First-principles data

formula; space group; system; theory; result
Ag; Fm-3m; substitutional W on the Ag site at the (111) intrinsic stacking fault; r²SCAN; "local magnetic moment on W in the site adjacent to the fault plane 2.23 Bohr magnetons; μ(W) far from the fault 2.10 Bohr magnetons"
Zr; P6_3/mmc; W_Zr; r²SCAN; "μ(W) 0.0 Bohr magnetons; trace of the relaxation volume tensor -10.4 Å^3; closest W-Zr contact 3.03 Å"
Cu; Fm-3m; solute element W at the (111)-oriented free surface, unreconstructed stepped (332) surface, 11.7 Å wide terraces, close-packed B steps with triangular microfacets, one first-layer Cu at the step bottom replaced by W every 7.6 Å along the step; r2SCAN+rVV10 on rescaled PBEsol geometries; μ(W) 0.0 Bohr magnetons
Mo; Im-3m; solute element W at the (110)-oriented free surface, stepped (5 4 -1) surface without reconstruction, 11.5 Å terraces, steps parallel to [1-11], one first-layer Mo at the terrace center replaced by W for every 8.1 Å of step; RPBE on rescaled PBEsol geometries; μ(W) 0.0 Bohr magnetons
Mo1 Si2; I4/mmm; diffusion of interstitial W; r²SCAN; "W magnetic moment in the lowest-energy configuration 0.0 Bohr magnetons; defect-induced volume change upon relaxation, lowest-energy state 28.2 Å^3; minimum W-Si distance in the ground state 2.46 Å; minimum W-Mo distance in the ground state 2.48 Å"
Au; Fm-3m; Au-site W at the energy barrier top for 1/6[11-2] shear on (111); r²SCAN; "local magnetic moment on W in the site adjacent to the fault plane 1.44 Bohr magnetons; μ(W) far from the fault 1.24 Bohr magnetons"